Computed values

Task: estimate the CAM-B3LYP result for Rb2K2SeS (Pmn21) (-0.5% biaxial strain in the (010) plane).
Answer: theoretical direct band gap 5.712 eV

Task: estimate the HISS result for CdTl4P4S (R3m) (at 1 GPa).
Answer: theoretical direct band gap 0.304 eV

Task: estimate the TASK result for LiNO₃ (R3̄c).
Answer: theoretical direct band gap 4.517 eV

Task: estimate the rMGGAC result for ordered W₀.₇₅Mo₀.₂₅SeTe (Pmm2).
Answer: theoretical direct band gap 1.165 eV

Task: estimate the HSE06 result for ZnCd₂Mg₃Se₆ (P4̄m2).
Answer: theoretical direct band gap 2.563 eV

Q: What does HSE06 give for ordered SnS₀.₂₅Se₀.₂₅Te₀.₅ (R3m) (+1.2% biaxial strain in the (11-20) plane)?
A: The theoretical direct band gap is 0.430 eV.

Q: What does HSE06 give for B₄N₃P (Cm)?
A: The theoretical direct band gap is 1.906 eV and the directionally averaged hole effective mass (harmonic mean) is 0.314 mₑ.

Task: estimate the HSE06 result for ZrCaO₃ (R3c).
Answer: theoretical direct band gap 6.152 eV

Task: estimate the r2SCANh result for ScMgNO (P4/mmm) (at 12 GPa).
Answer: theoretical direct band gap 1.874 eV

Q: What does evGW@r2SCAN give for SnSiO4 (Cmmm)?
A: The theoretical direct band gap is 5.391 eV.

Task: estimate the HSE06 result for Li₂SiF₆ (P3̄1m).
Answer: theoretical direct band gap 11.27 eV

Task: estimate the r2SCANh result for CaAgP (P63/mmc).
Answer: theoretical direct band gap 1.078 eV